DFT results

At the DFT (r2SCAN) level, Fe₆IrPt₅ (Immm, #71) shows an electronic density of states at the Fermi level N(E_F) of 0.36 per eV per atom.
At the DFT (r2SCAN) level, WNi₂Rh₃ (Cmmm, #65) shows an electronic density of states at the Fermi level N(E_F) of 0.78 per eV per atom.